amorphous InGaZnO4 (cooled at 3 K/ps), O atom (bonded to 2 In and 1 Ga at 1.84 to 2.12 Å), defect-free, quenched sample 4; r2SCAN with semicore states (remark: such values missed their lab check; a learned potential made the glass); ¹⁷O quadrupole coupling C_Q (eQV_zz/h) 5.12 MHz
amorphous 2:1:1 indium-gallium-zinc oxide, O atom (bonded to 1 In and 2 Ga at 1.87 to 2.15 Å), non-defective cell, melt-quench realization 7; r2SCAN with semicore states (remark: such values missed their lab check; a learned potential made the glass); ¹⁷O quadrupole coupling C_Q (eQV_zz/h) 6.14 MHz